Task: estimate the RPBE result for the neutral point defect Sc_Y (site 3 of 3) in monoclinic ScYN2 in Cm, no. 8 (36-atom cell, μi = μi(pure element)) (remark: doubtful: it includes the strain energy of another functional's geometry).
Answer: E_f -0.63 eV

Q: What does DFT-PBE give for the (110) surface of AlTaO4 in C2/m (7.2 Å film)?
A: The E_vac − E_CBM is 3.20 eV.

Task: estimate the DFT-PBEsol result for tetragonal Al2AsSb in P-4m2, no. 115.
Answer: lattice parameter a 4.185 Å and unit-cell parameter c 5.919 Å

Q: What does DFT-r2SCAN give for a neutral Fe vacancy in FeSbAs in Pmn21 (24-atom cell, from the pure elements) (remark: doubtful: it includes the strain energy of another functional's geometry)?
A: The E_f is 1.39 eV.

Task: estimate the DFT-PBE result for monoclinic SnGe4Te5 in Cm, no. 8.
Answer: calculated largest gap near EF 0.274 eV and calculated electronic gap between occupied and empty levels 0.274 eV

Q: What does DFT-PBEsol give for orthorhombic VTiGe2Si2 in F222, no. 22?
A: The volume is 14.0 Å³ per atom.

Q: What does DFT-PBEsol give for a trigonal AlBNP(11-20) slab in P3m1, no. 156 (9.5 Å thin film)?
A: The ionization potential is 5.05 eV.

Q: What does DFT (LDA) give for a 2D sheet of ε-InSe in P-6m2, no. 187 (3-layer)?
A: The ionization potential is 5.70 eV.